First-principles data

Task: estimate the MACE-MPA-0 (machine-learned potential) result for SrNiMnZn (R3m).
Answer: lowest zone-center optical phonon frequency (negative if imaginary) 62.06 cm-1

Q: What does LDA give for In2Al2AsP3 (P-4m2)?
A: The volume is 23 Å³ per atom.

Q: What does MS2 give for monoclinic BiO₄V (remark: doubtful: it includes the strain energy of another functional's geometry)?
A: The heat of formation is -2.0 eV/atom.

Q: What does PBEsol give for CuInS₃Sr (Cmcm)?
A: The theoretical direct band gap is 0.583 eV.

Q: What does HSE06 give for Li2PdH4 (I4/mmm)?
A: The volumetric mass density is 3.155 g cm⁻³, the avg. NN distance rNN is 1.798 Å, the a is 4.828 Å, the lattice parameter c is 5.616 Å and the mean distance d_avg of the 8 nearest atoms from the Li site is 2.211 Å.

Task: estimate the LDA result for Au₃Ni₂Ti₃ (P6̄2m) (remark: doubtful: it includes the strain energy of another functional's geometry).
Answer: heat of formation -0.5 eV/atom

Task: estimate the SG4 result for Si₃Sn (P4̄m2) (at 0.5 GPa).
Answer: volume 23 Å³ per atom

Q: What does optB88-vdW give for Hf₄S₆Se₄V (P3m1) (on the lattice of Hf4ZrS6Se4)?
A: The magnetization M is 0.1 μB/atom.

Task: estimate the HSE06 result for Fr2Tl2I3Br (Pm) (+2% uniaxial strain along [001], other dimensions held).
Answer: avg. NN distance rNN 3.628 Å, shortest Tl nearest-neighbour distance 3.576 Å and distance from thallium to the furthest atom in its first coordination sphere 3.705 Å

Task: estimate the HSE06 result for NbSi₈VW₂ (P4/mmm).
Answer: volume 13 Å³ per atom

Q: What does PBEsol give for Ag₂CuSbSe₄ (I4̄)?
A: The lowest zone-center optical phonon frequency (negative if imaginary) is 21.26 cm-1, the Tr(κL)/3 at 300 K is 0.611 W/m·K, the lattice thermal conductivity κ⊥ (normal to c) at 300 K is 0.649 W/m·K, the lattice thermal conductivity κL along c at 300 K is 0.536 W/m·K and the κl,avg (300 K, no isotope scattering) is 0.612 W/m·K.

Q: What does optPBE-vdW give for Sn₂Te₆Ti (C2/m)?
A: The average DOS within approximately ±0.2 eV of the Fermi level is 0.626 states/eV per atom.

Task: estimate the HSE06 result for BCaMg₂N₃ (P6₃/mmc).
Answer: lowest zone-center optical phonon frequency (negative if imaginary) 48.17 cm-1

Q: What does HSE06 give for MoPd₃Se₈ (R3̄)?
A: The heat of formation is -0.3 eV/atom.

Task: estimate the PBEsol result for ScGaAl2N4 (P3m1) (at 3 GPa) (remark: without LO-TO splitting).
Answer: maximum zone-center phonon frequency (no LO-TO splitting) 773 cm-1

Q: What does HSE06 give for AgAsO₄Zn (Cmcm)?
A: The volumetric mass density is 5.981 g cm⁻³, the avg. NN distance rNN is 1.817 Å, the a is 5.655 Å, the b is 8.846 Å, the lattice parameter c is 6.930 Å and the mean distance d_avg of the 6 nearest atoms from the Zn site is 2.198 Å.

Q: What does optB88-vdW give for Al₃CoIr₂Ti₃ (P6̄2m)?
A: The average DOS within approximately ±0.2 eV of the Fermi level is 0.510 states/eV per atom, the spin polarisation of the electronic states near the Fermi level is 16.20 % and the largest atomic spin magnetic moment is 0.389 μB.

Q: What does r²SCAN give for TiVC (P4/nmm)?
A: The volume is 12 Å³ per atom.

Q: What does HSE06 give for Ta3Mn3Ir3Al2Tl (Imm2)?
A: The theoretical direct band gap is 1.458 eV.

Q: What does HSE06 give for TaRuIrAl (Pmmm)?
A: The theoretical VBM–CBM gap is 0.0 eV.

Q: What does r²SCAN give for CMo₂ (R3̄m)?
A: The ab-plane ρ × λ is 7.238 10⁻¹⁶ Ω m² and the ρλ along the c-axis is 11.22 10⁻¹⁶ Ω m².

Q: What does PBE0 give for LaO₁₀Pd₄Y₃ (Pm) (+2.4% biaxial strain in the (001) plane, other dimensions held)?
A: The theoretical direct band gap is 3.580 eV.

Task: estimate the HSEsol result for rhombohedral CNi₃ (+1% uniaxial strain along [11-20]).
Answer: average DOS within approximately ±0.2 eV of the Fermi level 0.356 states/eV per atom, elastic strain energy 0.378 meV/atom and longitudinal stress in uniaxial tension (+) or compression (−) 1.505 GPa

Task: estimate the mBEEF result for Ag₂BeGeS₄ (I4̄) (remark: doubtful).
Answer: hole effective mass mh* harmonically averaged over directions 0.867 m₀

Task: estimate the r²SCAN result for YScAl2O6 (R-3).
Answer: theoretical direct band gap 5.597 eV

Task: estimate the HSE12s result for Cr₃Nb (Immm).
Answer: lowest zone-center optical phonon frequency (negative if imaginary) 194.6 cm-1

Task: estimate the HSE03 result for In4NP2Sb (P-4m2).
Answer: volume 25 Å³ per atom

Task: estimate the PBEsol result for MgZn5CdS7 (Cm).
Answer: hole effective mass mh* harmonically averaged over directions 0.449 m₀, shear modulus (VRH average) 28.36 GPa, VRH-averaged elastic modulus E 75.22 GPa, polycrystalline Poisson's ratio ν (Hill average) 0.326 and longitudinal wave speed cL in a polycrystal 5.237 km s⁻¹

Task: estimate the r²SCAN result for CoRhW₂ (I4/mmm).
Answer: ab-plane ρ × λ 7.704 10⁻¹⁶ Ω m² and ρλ along the c-axis 8.982 10⁻¹⁶ Ω m²

Q: What does r²SCAN give for Ag3PdNi (P2/m) (remark: doubtful)?
A: The volume is 15 Å³ per atom.

Task: estimate the PBEsol result for AsBaPt₂ (I4̄2d) (-3% uniaxial strain along [110]) (remark: doubtful).
Answer: average DOS within approximately ±0.2 eV of the Fermi level 0.322 states/eV per atom

Task: estimate the optB88-vdW result for NbVIr2 (P4/mmm).
Answer: heat of formation -0.5 eV/atom